[transition-state theory on optB88-vdW//r2SCAN+rVV10 (no better than guessing on published processes)] uncovered TiN(100) vs. amorphous Si₃N₄ functionalized with NH₂ at 4.3/nm² and NH at 4.3/nm², initial uptake of tricarbonyl(trimethylenemethane)ruthenium after the inhibitor aniline (100 Pa; a full layer wherever it stays), precursor partial pressure 10 Pa (remark: r2SCAN+rVV10 missed its lab check on sticking probabilities; first steps on ideal surfaces, not a film's selectivity; one patch of a glass that a learned potential made; the limits are for a further step that takes 1 s or no time; the slab has a lower form; this approach missed its lab check on selectivity; uptake on TiN(100) is rough): lower limit of log10 of the uptake rate on TiN(100) over that on Si3N4 (150 °C) = -49.5, lower limit of log10 of the uptake rate on TiN(100) over that on Si3N4 (250 °C) = -40.4, lower limit of log10 of the uptake rate on TiN(100) over that on Si3N4 (350 °C) = -34.2, upper limit of log10 of the uptake rate on TiN(100) over that on Si3N4 (150 °C) = -44.6, upper limit of log10 of the uptake rate on TiN(100) over that on Si3N4 (250 °C) = -35.0, upper limit of log10 of the uptake rate on TiN(100) over that on Si3N4 (350 °C) = -29.8